First-principles data

We ran ωB97X-D3(BJ) on the product complex of the gas-phase ligand exchange Ru(C2H5)Cp(CO)2 + AlH(CH3)2 → RuHCp(CO)2 + Al(C2H5)(CH3)2 (total electron spin 0) and found that its S − ΣS(free reactants) at 298 K, 1 bar is -181.2 J/(mol K), its r(Ru–Al) for the extra bond linking the two reactants is 3.02 Å, its bond order (Mayer) of the additional Ru···Al bonding interaction between the reactants is 0.16 and its Hirshfeld fragment charge (first reactant) is 0.15 e.